formula, symmetry, theory, formation enthalpy [eV atom⁻¹]
rock-salt yttrium monosulfide, -, DFT-LDA, -2.30
Li3AgAuBr5, "Imm2, no. 44", vdW-DF2, -1.30
Pd3Bi2Se2, "R-3m, no. 166", GGA-PBEsol, -0.31
MgHgSe2, "R3m, no. 160", DFT-LDA, -0.75